## TiMoS2Se2 in P3m1, +1.5% uniaxial strain along [11-20]
r2SCAN+rVV10 results
calculated E$_{gap}$: 0.00 eV

## trigonal K$_{2}$NaTa$_{3}$O$_{9}$ in #164, biaxial ε$_{∥}$ = -2.4%, (0001) plane
DD-RSH-CAM results
calculated E$_{gap}$: 4.36 eV

## NiZnAs in Pmn21
MS1 results
calculated E$_{gap}$: 0.00 eV

## monoclinic Nb$_{2}$MoAl$_{7}$Co in #8
HSE06 results
calculated E$_{gap}$: 0.00 eV